Within PBEsol, MoB-type WB (r2SCAN structure) is found to have a v_F (Fermi-surface average) of 7.03 ×10⁵ m/s.
CaRhSn2 (Cmcm, No. 63) (r2SCAN structure, axes a < c < b) was studied in r²SCAN+SOC, where its v_F (Fermi-surface average) equals 6.66 ×10⁵ m/s.
CaCu (P21/m, No. 11) (r2SCAN structure, axes b < a < c) was studied in r2SCAN, where its v_F (Fermi-surface average) equals 5.47 ×10⁵ m/s.
CaRh2Ge2 (I4/mmm, No. 139) (r2SCAN structure) was studied in HSE06, where its v_F (Fermi-surface average) equals 8.64 ×10⁵ m/s.
Within HSE06, Zr4CuP (P4/mcc, No. 124) (r2SCAN structure) is found to have a v_F (Fermi-surface average) of 4.05 ×10⁵ m/s.
Within PBEsol, RhB (P63/mmc, No. 194) (r2SCAN structure) is found to have a v_F (Fermi-surface average) of 8.27 ×10⁵ m/s.
Within PBEsol, ThCr2Si2-type BaRh2As2 (r2SCAN structure) is found to have a v_F (Fermi-surface average) of 4.84 ×10⁵ m/s.
Within HSE06, Hg2AsF6 (C2/m) (r2SCAN structure, axes a < c < b) (remark: without dispersion, so weakly bound layers or chains may lie too far apart) is found to have a v_F (Fermi-surface average) of 14.4 ×10⁵ m/s.
LuB12 (Fm-3m) (r2SCAN structure) was studied in PBEsol, where its v_F (Fermi-surface average) equals 10.6 ×10⁵ m/s.
Within r²SCAN+SOC, Cu3Au-type Zr3In (r2SCAN structure) is found to have a v_F (Fermi-surface average) of 4.23 ×10⁵ m/s.
La3Cu4P4O2 (I4/mmm, No. 139) (r2SCAN structure) was studied in LAK, where its v_F (Fermi-surface average) equals 4.80 ×10⁵ m/s.
LuCuAs2 (P4/nmm, No. 129) (r2SCAN structure) was studied in r2SCAN, where its v_F (Fermi-surface average) equals 11.9 ×10⁵ m/s.
Hf5Ir3 (P63/mcm, No. 193) (r2SCAN structure) was studied in r²SCAN+SOC, where its v_F (Fermi-surface average) equals 2.10 ×10⁵ m/s.
Within r²SCAN+SOC, LaPt (Cmcm, No. 63) (r2SCAN structure, axes a < c < b) is found to have a v_F (Fermi-surface average) of 6.00 ×10⁵ m/s.
Ca3Tl5 (Cmcm, No. 63) (r2SCAN structure, axes b < a < c) was studied in r2SCAN, where its v_F (Fermi-surface average) equals 5.87 ×10⁵ m/s.
Within r2SCAN, rock-salt YS (Fm-3m) (r2SCAN structure) is found to have a v_F (Fermi-surface average) of 9.69 ×10⁵ m/s.
Within r²SCAN+SOC, Ca3Ga5 (Cmcm, No. 63) (r2SCAN structure, axes a < b < c) is found to have a v_F (Fermi-surface average) of 5.60 ×10⁵ m/s.
Within PBEsol, LaNi4Si (Cmmm, No. 65) (r2SCAN structure, axes c < a < b) is found to have a v_F (Fermi-surface average) of 3.65 ×10⁵ m/s.
Within r2SCAN, NaZnSb (P4/nmm, No. 129) (r2SCAN structure) (remark: it has a gap, or nearly one, in some functional, so may be no metal) is found to have a v_F (Fermi-surface average) of 4.71 ×10⁵ m/s.
LaIr3B2 (P6/mmm, No. 191) (r2SCAN structure) was studied in HSE06, where its v_F (Fermi-surface average) equals 6.27 ×10⁵ m/s.
Within LAK, ZrCu4Ag (F-43m) (r2SCAN structure) is found to have a v_F (Fermi-surface average) of 4.05 ×10⁵ m/s.
Within r²SCAN+SOC, Zr2PdSb3 (P-4m2, No. 115) (r2SCAN structure) is found to have a v_F (Fermi-surface average) of 5.94 ×10⁵ m/s.
Within HSE06, Pt2B (P63/mmc, No. 194) (r2SCAN structure) (remark: the lattice has imaginary phonons at 295 K in one or more functionals) is found to have a v_F (Fermi-surface average) of 7.37 ×10⁵ m/s.
Within r2SCAN, Sr3Ir4Sn4 (I-43m, No. 217) (r2SCAN structure) is found to have a v_F (Fermi-surface average) of 2.75 ×10⁵ m/s.
Within HSE06, B2 ScRu (r2SCAN structure) is found to have a v_F (Fermi-surface average) of 9.45 ×10⁵ m/s.
Within LAK, fcc NiH (r2SCAN structure) is found to have a v_F (Fermi-surface average) of 4.80 ×10⁵ m/s.
Within PBEsol, Y2Ru3Ge5 (Ibam) (r2SCAN structure, axes c < a < b) is found to have a v_F (Fermi-surface average) of 3.35 ×10⁵ m/s.
Zr5NiSb3 (P63/mcm) (r2SCAN structure) was studied in HSE06, where its v_F (Fermi-surface average) equals 4.25 ×10⁵ m/s.
Within r2SCAN, YIr2Si2 (I4/mmm) (r2SCAN structure) is found to have a v_F (Fermi-surface average) of 6.88 ×10⁵ m/s.
YTe3 (Cmcm, No. 63) (r2SCAN structure, axes a < c < b) was studied in LAK (remark: without dispersion, so weakly bound layers or chains may lie too far apart), where its v_F (Fermi-surface average) equals 15.7 ×10⁵ m/s.
ZrTiTe4 (P2/m) (r2SCAN structure, axes b < c < a) was studied in r2SCAN (remark: without dispersion, so weakly bound layers or chains may lie too far apart), where its v_F (Fermi-surface average) equals 4.31 ×10⁵ m/s.
Within r2SCAN, Cr3Si-type Nb3Al (r2SCAN structure) (remark: the lattice has imaginary phonons at 295 K in one or more functionals) is found to have a v_F (Fermi-surface average) of 3.01 ×10⁵ m/s.